Calculated properties

diamond cubic Si (Fd-3m), Al on Si's site next to N on Si's site, charge 0, atom: N with 3 Si at 1.97 Å and 1 Al at 2.12 Å, part of the defect by r2SCAN ΔSCF (remark: such values missed their lab check; one k-point can split like atoms by about 0.3 eV) -> core-level N 1s binding-energy shift (relative to N on Si's site at charge -1) 1.58 eV, initial-state part of the N 1s shift (relative to N on Si's site at charge -1) 1.74 eV, final-state (screening) part of the N 1s shift (relative to N on Si's site at charge -1) -0.16 eV